Calculated properties

SrAu6Bi2 (No. 71)
functional: r²SCAN
real part of the dielectric function at 633 nm: -4.3
imaginary part of the dielectric function at 633 nm: 21

SrRhZnGa (No. 160)
functional: r²SCAN
absolute value of the nuclear quadrupole coupling constant of gallium: 56.0 MHz
highest ν_NQR(Ga): 28.0 MHz

AcRuAsH (No. 129)
functional: r²SCAN
CIE L*: 72
a* value: -4
colour coordinate b*: 0.00
chroma (C*ab): 4

Pu2Pt2Sn (No. 127)
functional: r²SCAN
density: 14.6 g/cc

Nb3V3Rh2 (R32)
functional: r²SCAN
rigidity modulus: 98.2 GPa
modulus of elasticity: 256 GPa
Poisson coefficient: 0.31
density: 8.67 g/cc
bulk modulus of elasticity: 220 GPa
A^U: 0.42

HfZrCSe (No. 186)
functional: r²SCAN
compression modulus: 163 GPa

Cs2NbBr2Cl4 (No. 139)
functional: r2SCAN+rVV10
magnetic moment on the niobium atom: 0.63 Bohr magnetons

La3Ir3Ga8 (No. 71)
functional: r²SCAN
shortest Ir–Ga bond length: 2.56 angstrom
shortest La–Ir bond length: 3.06 angstrom
shortest La–Ga bond length: 3.13 angstrom

Mg3GeTe4 (No. 121)
functional: r2SCAN+rVV10
main component Vzz of the EFG tensor at Ge: -0.154 ×10²¹ V/m²
Ge-site field-gradient asymmetry parameter: 0.00
absolute value of the nuclear quadrupole coupling constant of germanium: 0.729 MHz
highest ν_NQR(Ge): 0.121 MHz
main component Vzz of the EFG tensor at Te: 12.0 ×10²¹ V/m²
Te-site field-gradient asymmetry parameter: 0.06

SrCdTc2O8 (No. 82)
functional: r²SCAN
shortest Tc–O bond length: 1.77 angstrom
shortest Cd–O bond length: 2.42 angstrom
shortest Sr–O bond length: 2.50 angstrom

NbAu2Zn3 (P4/mmm)
functional: r²SCAN
Fermi-level DOS including spin-orbit effects: 0.42 per eV per atom

W2Fe3Co (No. 194)
functional: r²SCAN
compression modulus: 234 GPa